Calculations on tetragonal TiCo<sub>4</sub>Zn<sub>3</sub> (I4/mmm) with DFT-r2SCAN yield a magnetic moment of 0.00 Bohr magnetons per atom.
With r²SCAN+rVV10, we obtain for VSe3 (P21/m) a magnetic moment of 0.00 Bohr magnetons per atom.
With r²SCAN+U, we obtain for hexagonal MnZrO<sub>3</sub> (P6<sub>3</sub>cm) a magnetic moment of 0.33 Bohr magnetons per atom.
With DFT-r2SCAN, we obtain for Ti6Sb2N (P-3m1) a magnetic moment of 0.03 Bohr magnetons per atom.
Calculations on CuMn3Cr2(PO4)6 (P1) with r²SCAN+U yield a magnetic moment of 0.11 Bohr magnetons per atom.
Calculations on triclinic Pd<sub>13</sub>Pt<sub>2</sub> (P-1) with DFT-r2SCAN yield a magnetic moment of 0.43 Bohr magnetons per atom.
Calculations on monoclinic Li<sub>3</sub>Ni<sub>2</sub>PdO<sub>6</sub> (C2/m) with r²SCAN+U yield a magnetic moment of 0.00 Bohr magnetons per atom.
With DFT-r2SCAN, we obtain for orthorhombic GdClF<sub>2</sub> (Cmcm) a magnetic moment of 1.75 Bohr magnetons per atom.
With DFT-r2SCAN, we obtain for tetragonal ScTiGa (P4/nmm) a magnetic moment of 0.28 Bohr magnetons per atom.
Calculations on orthorhombic CaCoN<sub>3</sub> (Pmma) with DFT-r2SCAN yield a magnetic moment of 0.00 Bohr magnetons per atom.
Calculations on orthorhombic TiMn<sub>5</sub>Rh<sub>6</sub> (Cmmm) with DFT-r2SCAN yield a magnetic moment of 1.83 Bohr magnetons per atom.
With DFT-r2SCAN, we obtain for cubic Sc<sub>3</sub>Sn (Pm-3m) a magnetic moment of 0.67 Bohr magnetons per atom.
Calculations on monoclinic NiPt<sub>2</sub> (Pm) with DFT-r2SCAN yield a magnetic moment of 0.53 Bohr magnetons per atom.
Calculations on rhombohedral Tl<sub>2</sub>InNpI<sub>6</sub> (R3) with r²SCAN+rVV10 yield a magnetic moment of 0.40 Bohr magnetons per atom.
Calculations on hexagonal Ba<sub>6</sub>PtSb<sub>2</sub> (P-62m) with r²SCAN+rVV10 yield a magnetic moment of 0.11 Bohr magnetons per atom.
With DFT-r2SCAN, we obtain for rhombohedral Sr<sub>2</sub>LaMg<sub>2</sub>In<sub>2</sub> (R-3m) a magnetic moment of 0.07 Bohr magnetons per atom.
With r²SCAN+rVV10, we obtain for trigonal NaPbMgCl<sub>6</sub> (P-31c) a magnetic moment of 0.11 Bohr magnetons per atom.
Calculations on monoclinic CuInVO<sub>5</sub> (P2<sub>1</sub>/c) with r²SCAN+U yield a magnetic moment of 0.00 Bohr magnetons per atom.
Calculations on trigonal FeNiGa (P3m1) with DFT-r2SCAN yield a magnetic moment of 0.99 Bohr magnetons per atom.
Calculations on tetragonal Eu<sub>2</sub>NiO<sub>4</sub> (I4/mmm) with r²SCAN+U yield a magnetic moment of 1.60 Bohr magnetons per atom.
Calculations on tetragonal Sc<sub>4</sub>Co<sub>3</sub>Au (P4/mmm) with DFT-r2SCAN yield a magnetic moment of 0.00 Bohr magnetons per atom.
Calculations on Hf2MnCu (P4/mmm) with DFT-r2SCAN yield a magnetic moment of 0.48 Bohr magnetons per atom.
Calculations on PuTcF7 (P21) with DFT-r2SCAN yield a magnetic moment of 0.22 Bohr magnetons per atom.
With DFT-r2SCAN, we obtain for monoclinic Ac<sub>2</sub>MnSbS<sub>6</sub> (P2<sub>1</sub>/c) a magnetic moment of 0.40 Bohr magnetons per atom.